Computed values

[PBE0-D3(BJ)/SMD//B3LYP-D4 with no outer waters and a literature proton hydration energy] acid–base equilibrium [In(H3SiO4)(H2O)5]²⁺ ⇌ H⁺ + [In(H3SiO4)(OH)(H2O)4]⁺ in aqueous medium, ligand, in any protonation state: silicate (remark: the same calculation in ωB97M-V/SMD missed its lab check; the method's mean absolute error on like measurements is 4.1 log units): pKa at 25 °C = 2.7
[PBE0-D3(BJ)/SMD//B3LYP-D4 with 12 explicit outer waters] the aqueous equilibrium [Zn(C2O4)(H2O)4] ⇌ [Zn(C2O4)(OH)(H2O)2]⁻ + H2O + H⁺, ligand, in any protonation state: oxalate (remark: the same calculation in ωB97M-V/SMD missed its lab check; the method's mean absolute error on like measurements is 2.2 log units): pKa at 25 °C = 6.2
[PBE0-D3(BJ)/SMD//B3LYP-D4 with 12 explicit outer waters] the aqueous equilibrium [VOF2(H2O)3]⁺ ⇌ [VOF2(OH)(H2O)2] + H⁺ (remark: the same calculation in ωB97M-V/SMD missed its lab check; the method's mean absolute error on like measurements is 2.2 log units; a species may have a lower form): pKa at 25 °C = 0.4
[PBE0-D3(BJ)/SMD//B3LYP-D4 with no outer waters and a literature proton hydration energy] acid–base equilibrium [Cu(NH3)(H2O)4]²⁺ ⇌ H⁺ + [Cu(NH3)(OH)(H2O)3]⁺ in aqueous medium (remark: the same calculation in ωB97M-V/SMD missed its lab check; the method's mean absolute error on like measurements is 4.1 log units): pKa at 25 °C = 6.4
[PBE0-D3(BJ)/SMD//B3LYP-D4 with 12 explicit outer waters] [SnF3(OH)(H2O)2] = [SnF3(OH)2(H2O)]⁻ + H⁺ in aqueous solution (remark: the same calculation in ωB97M-V/SMD missed its lab check; the method's mean absolute error on like measurements is 2.2 log units): pKa at 25 °C = 3.9
[LC-ωPBE-D3(BJ)/SMD//B3LYP-D4 with no outer waters and a literature proton hydration energy] [Zr(OH)4(H2O)2] = [Zr(OH)5(H2O)]⁻ + H⁺ in aqueous solution (remark: the same calculation in ωB97M-V/SMD missed its lab check; the method's mean absolute error on like measurements is 4.1 log units): pKa at 25 °C = 11.8
[DLPNO-CCSD(T)/CBS//B3LYP-D4 plus ωB97M-V/SMD solvation with no outer waters and a literature proton hydration energy] [TiCl3(OH)(H2O)2] = [TiOCl3(H2O)2]⁻ + H⁺ in aqueous solution (remark: the same calculation in ωB97M-V/SMD missed its lab check; the method's mean absolute error on like measurements is 4.4 log units): pKa at 25 °C = -7.2
[r2SCAN-D4/SMD//B3LYP-D4 with 12 explicit outer waters] acid-base equilibrium [SiF3(OH)2]⁻ + H2O ⇌ H⁺ + [SiF3(OH)3]²⁻ in water (remark: the same calculation in ωB97M-V/SMD missed its lab check; the method's mean absolute error on like measurements is 2.6 log units): pKa at 25 °C = 10.1
[LC-ωPBE-D3(BJ)/SMD//B3LYP-D4 with no outer waters and a literature proton hydration energy] the aqueous equilibrium [Ru(NO3)(H2O)5]⁺ ⇌ [Ru(NO3)(OH)(H2O)4] + H⁺, ligand, in any protonation state: nitrate (remark: the same calculation in ωB97M-V/SMD missed its lab check; the method's mean absolute error on like measurements is 4.1 log units): pKa at 25 °C = 14.1
[LC-ωPBE-D3(BJ)/SMD//B3LYP-D4 with no outer waters and a literature proton hydration energy] [Ge(HO2)(OH)3(H2O)] = [Ge(HO2)(OH)4]⁻ + H⁺ in aqueous solution, ligand, in any protonation state: peroxide (remark: the same calculation in ωB97M-V/SMD missed its lab check; the method's mean absolute error on like measurements is 4.1 log units): pKa at 25 °C = 4.9
[PBE0-D3(BJ)/SMD//B3LYP-D4 with no outer waters and a literature proton hydration energy] acid–base equilibrium [Ce(HSO4)(H2O)7]²⁺ ⇌ H⁺ + [Ce(SO4)(H2O)7]⁺ in aqueous medium, ligand, in any protonation state: sulfate (remark: the same calculation in ωB97M-V/SMD missed its lab check; the method's mean absolute error on like measurements is 4.1 log units): pKa at 25 °C = -1.9
[ωB97M-V/SMD//B3LYP-D4 with no outer waters and a literature proton hydration energy] formation of [MoO2(O2)2]²⁻(aq) and H⁺(aq) from [MoO(O2)2(OH)]⁻(aq), ligand, in any protonation state: peroxide (remark: this method missed its lab check; the method's mean absolute error on like measurements is 4.1 log units): pKa at 25 °C = 11.0, standard Gibbs energy of reaction at 25 °C = 63.1 kJ/mol